{"compound": "monoclinic ordered Sn0.25Ge0.75Se2", "space_group": "C2", "system": "neutral vacant Ge site (VGe) (site 2 of 2), supercell size: 36 atoms, reference: pure elements", "method": "r2SCAN", "formation energy [eV]": 2.56}
{"compound": "cubic Au3In4", "space_group": "I-43d", "system": "neutral antisite Au on the In sublattice (AuIn), in the gold-rich limit, using a cell of 28 atoms", "method": "r2SCAN", "formation energy [eV]": -0.02}